Computed values

crystal; symmetry; functional; result
monoclinic Y3NiPd2; #11; r²SCAN; "width of the energy range where the principal components of Re ε differ in sign 0.00 eV; mean imaginary part of the interband dielectric function from 800 to 2500 nm 34"
tetragonal Sr2PdAg3In4; #115; r²SCAN; "volume-specific absorption cross-section σ_abs/V of a small sphere in H₂O (400–700 nm) 34 μm²/μm³; volume-specific absorption cross-section σ_abs/V of a small sphere in H₂O (700–1350 nm) 3.6 μm²/μm³"
Li2PbGeO4; Pmn21; r²SCAN; "average QTAIM atomic volume of Li 3.2 Å^3; average QTAIM atomic volume of Pb 22.8 Å^3; average QTAIM atomic volume of Ge 8.0 Å^3; average QTAIM atomic volume of O 15.7 Å^3"
orthorhombic SrNiGe2; #63; r²SCAN; "width of the energy range where the principal components of Re ε differ in sign 0.00 eV; mean imaginary part of the interband dielectric function from 800 to 2500 nm 24"
monoclinic CuPdZr2F11; #12; r²SCAN; degree of transport spin polarisation -100 %
TiWNi6; P-6m2; r²SCAN; mean atomic volume 11.5 Å^3/atom
hexagonal Ir2Ta9S6; #189; r²SCAN; "Fermi-level density of states g(EF) in the presence of SOC 0.31 per eV per atom; cohesion energy calculated with SO coupling 6.64 eV per atom"
TlLaP2S6; P21/c; r2SCAN+rVV10; "NN P–S separation 2.00 Å; NN La–S separation 3.00 Å; NN Tl–S separation 3.21 Å"